Within r2SCAN0, CuAlSe2 (space group Pm) (at 0.5 GPa) is found to have a calculated min. direct gap of 2.886 eV. In experiments on CuAlSe2 (chalcopyrite, I-42d) at ambient pressure, the band gap is 2.67 eV (298 K).
Within PBEsol, AlIn<sub>2</sub>N<sub>3</sub> (space group I-4m2) (+0.75% (001) biaxial strain) is found to have a calculated min. direct gap of 0.467 eV.
Within PBEsol+D3, barium hexafluorostannate (space group Fm-3m) (+0.8% (001) biaxial strain) is found to have a calculated min. direct gap of 5.379 eV.
Within HSE06, Pb<sub>3</sub>S<sub>6</sub>Sn<sub>2</sub>Zn (space group C2/m) (fixed Pb<sub>3</sub>CdSn<sub>2</sub>S<sub>6</sub> cell) is found to have a calculated min. direct gap of 1.060 eV.
Within r²SCAN, Al<sub>2</sub>As<sub>2</sub>InSb (space group Pm) (fixed GaAl<sub>2</sub>As<sub>2</sub>Sb cell) is found to have a calculated min. direct gap of 0.718 eV.
Mg<sub>4</sub>S<sub>4</sub>SeTeZn<sub>2</sub> (space group Cm) (shear strain of +4.5% between the [001] and [010] directions) was studied in PBEsol, where its calculated min. direct gap equals 2.359 eV.
Within HSE06, ordered In<sub>0.5</sub>Al<sub>0.5</sub>Sb (space group P3m1) (ε<sub>biax</sub> = -2.25% in the (0001) plane, all other strains zero) is found to have a calculated min. direct gap of 1.239 eV.
Ba<sub>4</sub>F<sub>2</sub>O<sub>3</sub> (space group C2/m) was studied in HSE06, where its calculated min. direct gap equals 4.489 eV.